Computed values

a-SiO₂ slab with 4.1 surface OH per nm², reaction [C5H13O2Si]* + Ru(dmbd)(CO)3 → [C5H13O2Si]Ru(dmbd)(CO)2* + CO (Ru(dmbd)(CO)3 = tricarbonyl(2,3-dimethylbutadiene)ruthenium) at a full inhibitor layer of trimethoxy(propyl)silane (bound by Si(nPr)(OMe)3 + H* → SiC5H13O2* + CH4O; 2.8 per nm²), less one molecule per cell,, cell footprint 1.45 nm², gas pressure set to 10 Pa
functional: transition-state theory on rev-vdW-DF2//r2SCAN+rVV10
remark: not checked against measurements; an unconfirmed saddle; one patch of a glass that a learned potential made; the slab has a lower form; with estimated vibrations
log10 of the net rate per site in s⁻¹, ignoring competing reactions (150 °C): -19.0
log10 of the net rate per site in s⁻¹, ignoring competing reactions (250 °C): -16.1
log10 of the net rate per site in s⁻¹, ignoring competing reactions (350 °C): -14.0